First-principles data

FeB-type ZrSi(0 0 1), film 5.3 angstroms in thickness | PET-MAD-S 1.6 (machine-learned potential) | surface formation energy: 2.30 J/m2
Al2GeSiO7(0 1 0) (Cm, #8), film 11.8 angstroms in thickness | rigid-ion Morse (force field) | surface formation energy: 2.48 J/m2
GaAl2N3 (P-3m1), (11-20) surface, 8.7 Å film | r²SCAN+rVV10 (remark: doubtful: it includes the strain energy of another functional's geometry) | surface formation energy: 3.18 J/m2
Sc3In2N5 (Immm), (010) surface, 9.1 Å film | PET-MAD-S 1.6 (machine-learned potential) | surface formation energy: 1.18 J/m2